{"compound": "N on O's site near the interface of amorphous SiO2 on amorphous InGaZnO4 (model 2)", "system": "3.5 Å into the amorphous InGaZnO4 from interface 1", "method": "HISS", "remark": "one site in one model; a metastable level in HSE06; the glass itself may hold the carrier; includes a wider rearrangement of the stack; an unsure charge correction; the same calculation in HSE06 missed its lab check", "+5/+4 CTL referenced to the VBM of amorphous InGaZnO4 [eV]": 3.21, "+3/+1 CTL referenced to the VBM of amorphous InGaZnO4 [eV]": 3.06}
{"compound": "Ga vacancy plus added H near the amorphous HfO2/amorphous InGaZnO4 interface", "system": "a-InGaZnO4 side of interface 1, d = 1.0 Å", "method": "r2SCAN meta-GGA", "remark": "one site in one model; the glass itself may hold the carrier; includes a wider rearrangement of the stack; an unsure charge correction; its depth differs with its charge; the same calculation in HSE06 missed its lab check", "+3/+1 CTL referenced to the VBM of amorphous InGaZnO4 [eV]": 0.44, "+1/0 CTL referenced to the VBM of amorphous InGaZnO4 [eV]": 0.87}